Computed values

- gas-phase reaction MoCl2(OH)3 → MoCl2(OH)2 + OH: a collision-limit estimate on ωB97M-V//PBE0-D3(BJ) (remark: not checked against measurements) log10 of an upper bound on the high-pressure rate constant in s⁻¹ (200 °C) -12.8, log10 of an upper bound on the high-pressure rate constant in s⁻¹ (300 °C) -7.3, log10 of an upper bound on the high-pressure rate constant in s⁻¹ (400 °C) -3.6
- the gas-phase reaction AlMe2(GeH3) → AlMe2 + GeH3: a collision-limit estimate on r2SCAN-D4//PBE0-D3(BJ) (remark: not checked against measurements) log10 of an upper bound on the high-pressure rate constant in s⁻¹ (200 °C) -13.5, log10 of an upper bound on the high-pressure rate constant in s⁻¹ (300 °C) -8.2, log10 of an upper bound on the high-pressure rate constant in s⁻¹ (400 °C) -4.5
- gas-phase reaction Mg(Me-amd)2 → Mg(Me-amd) + Me-amd, Me-amd: N,N'-dimethylacetamidinato: a collision-limit estimate on r2SCAN-D4//PBE0-D3(BJ) (remark: not checked against measurements) log10 of an upper bound on the high-pressure rate constant in s⁻¹ (200 °C) -24.8, log10 of an upper bound on the high-pressure rate constant in s⁻¹ (300 °C) -16.9, log10 of an upper bound on the high-pressure rate constant in s⁻¹ (400 °C) -11.4
- gas-phase reaction GeMe3(SiMe3) → GeMe3 + SiMe3: a collision-limit estimate on PBE0-D3(BJ) (remark: not checked against measurements) log10 of an upper bound on the high-pressure rate constant in s⁻¹ (200 °C) -14.2, log10 of an upper bound on the high-pressure rate constant in s⁻¹ (300 °C) -8.4, log10 of an upper bound on the high-pressure rate constant in s⁻¹ (400 °C) -4.2
- gas-phase reaction HfCpCl3 → HfCpCl2 + Cl: a collision-limit estimate on PBE0-D3(BJ) (remark: not checked against measurements) log10 of an upper bound on the high-pressure rate constant in s⁻¹ (200 °C) -35.4, log10 of an upper bound on the high-pressure rate constant in s⁻¹ (300 °C) -26.1, log10 of an upper bound on the high-pressure rate constant in s⁻¹ (400 °C) -19.6
- gas-phase reaction W(CO)5(NH3) → W(CO)4(NH3) + CO: a collision-limit estimate on r2SCAN-D4//PBE0-D3(BJ) (remark: not checked against measurements) log10 of an upper bound on the high-pressure rate constant in s⁻¹ (200 °C) -1.8, log10 of an upper bound on the high-pressure rate constant in s⁻¹ (300 °C) 1.9, log10 of an upper bound on the high-pressure rate constant in s⁻¹ (400 °C) 4.4
- gas-phase reaction GaCl(NMe2)2 → Ga(NMe2)2 + Cl: a collision-limit estimate on r2SCAN-D4//PBE0-D3(BJ) (remark: not checked against measurements) log10 of an upper bound on the high-pressure rate constant in s⁻¹ (200 °C) -30.5, log10 of an upper bound on the high-pressure rate constant in s⁻¹ (300 °C) -22.2, log10 of an upper bound on the high-pressure rate constant in s⁻¹ (400 °C) -16.4
- gas-phase reaction [Be(NH2)2]2 → 2 Be(NH2)2: a collision-limit estimate on PBE0-D3(BJ) (remark: not checked against measurements) log10 of an upper bound on the high-pressure rate constant in s⁻¹ (200 °C) -4.7, log10 of an upper bound on the high-pressure rate constant in s⁻¹ (300 °C) -0.6, log10 of an upper bound on the high-pressure rate constant in s⁻¹ (400 °C) 2.2
- gas-phase reaction HfCl3(OMe) → HfCl3 + OMe: a collision-limit estimate on r2SCAN-D4//PBE0-D3(BJ) (remark: not checked against measurements) log10 of an upper bound on the high-pressure rate constant in s⁻¹ (200 °C) -35.6, log10 of an upper bound on the high-pressure rate constant in s⁻¹ (300 °C) -26.2, log10 of an upper bound on the high-pressure rate constant in s⁻¹ (400 °C) -19.5
- gas-phase reaction BH2 → BH + H: a collision-limit estimate on PBE0-D3(BJ) (remark: not checked against measurements) log10 of an upper bound on the high-pressure rate constant in s⁻¹ (200 °C) -24.6, log10 of an upper bound on the high-pressure rate constant in s⁻¹ (300 °C) -17.6, log10 of an upper bound on the high-pressure rate constant in s⁻¹ (400 °C) -12.7
- gas-phase reaction Ag(MeCp) → Ag + MeCp: a collision-limit estimate on ωB97M(2)//PBE0-D3(BJ) (remark: not checked against measurements) log10 of an upper bound on the high-pressure rate constant in s⁻¹ (200 °C) 0.5, log10 of an upper bound on the high-pressure rate constant in s⁻¹ (300 °C) 3.3, log10 of an upper bound on the high-pressure rate constant in s⁻¹ (400 °C) 5.2
- gas-phase reaction YCp2I → YCp2 + I: a collision-limit estimate on ωB97M(2)//PBE0-D3(BJ) (remark: not checked against measurements) log10 of an upper bound on the high-pressure rate constant in s⁻¹ (200 °C) -27.6, log10 of an upper bound on the high-pressure rate constant in s⁻¹ (300 °C) -19.8, log10 of an upper bound on the high-pressure rate constant in s⁻¹ (400 °C) -14.4
- gas-phase reaction Zn(CH2SiMe3)Cl → ZnCl + CH2SiMe3: a collision-limit estimate on ωB97M-V//PBE0-D3(BJ) (remark: not checked against measurements) log10 of an upper bound on the high-pressure rate constant in s⁻¹ (200 °C) -15.8, log10 of an upper bound on the high-pressure rate constant in s⁻¹ (300 °C) -9.7, log10 of an upper bound on the high-pressure rate constant in s⁻¹ (400 °C) -5.4
- gas-phase reaction [NiCl2]2 → 2 NiCl2: a collision-limit estimate on ωB97M(2)//PBE0-D3(BJ) (remark: not checked against measurements; a ground state's spin is unsure) log10 of an upper bound on the high-pressure rate constant in s⁻¹ (200 °C) 2.7, log10 of an upper bound on the high-pressure rate constant in s⁻¹ (300 °C) 5.2, log10 of an upper bound on the high-pressure rate constant in s⁻¹ (400 °C) 7.0
- gas-phase reaction PCl2I → PCl2 + I: a collision-limit estimate on PBE0-D3(BJ) (remark: not checked against measurements) log10 of an upper bound on the high-pressure rate constant in s⁻¹ (200 °C) -4.3, log10 of an upper bound on the high-pressure rate constant in s⁻¹ (300 °C) -0.8, log10 of an upper bound on the high-pressure rate constant in s⁻¹ (400 °C) 1.7
- gas-phase reaction [Ga(OH)]2 → 2 Ga(OH): a collision-limit estimate on PBE0-D3(BJ) (remark: not checked against measurements) log10 of an upper bound on the high-pressure rate constant in s⁻¹ (200 °C) 5.6, log10 of an upper bound on the high-pressure rate constant in s⁻¹ (300 °C) 7.7, log10 of an upper bound on the high-pressure rate constant in s⁻¹ (400 °C) 9.2